Computed values

PBE+D3(BJ) gives AlB5As6 (#38) a mean atomic volume of 18.6 A^3/atom.

PET-MAD-S 1.6+D3(BJ) (machine-learned potential) predicts that ordered NaCl0.8Br0.2 (#166) ((0001) biaxial strain, ε = -2.4%) has a mean atomic volume of 21.6 A^3/atom.

DFT-LDA predicts that cobalt nickel silicide (CoNi3Si2) (#11) ((001) biaxial strain, ε = +1.2%) has a mean atomic volume of 10.4 A^3/atom.

MACE-MPA-0 (machine-learned potential) gives intermetallic TaNbRu2Co2 (#44) (uniaxial strain ε = -0.5% along [010]) a mean atomic volume of 14.1 A^3/atom.